Formula, System, Method, Remark, Result
a free-standing (011) film of 8 cation layers cut from monoclinic (P21/c) HfO2, with 3 × (O replaced by 2 F) on each face per 37 Å² cell, r2SCAN+rVV10, not checked against measurements, mean bond distance from surface O to its 3 nearest-neighbor cations 2.07 angstrom; mean Bader charge of 3-coordinate oxygen at the surface -1.28 e
"freestanding Hf₀.₅Zr₀.₅O₂ membrane with (111) faces and 5 cation layers, derived from the polar oIII polymorph (Pca2_1)", "polar axis c, Hf and Zr in alternate planes, at -3% biaxial strain, bare, faces named by its polarization as cut", r2SCAN+rVV10, "not checked against measurements; the film left that phase as it relaxed, and what it became depends on the search", average bond length of 3-fold coordinated O at the negative polar surface 2.19 angstrom; mean Bader charge on O atoms coordinated to 3 cations on the negatively poled surface -1.34 e; average bond length of 4-fold coordinated O at the negative polar surface 2.21 angstrom; mean Bader charge on O atoms coordinated to 4 cations on the negatively poled surface -1.34 e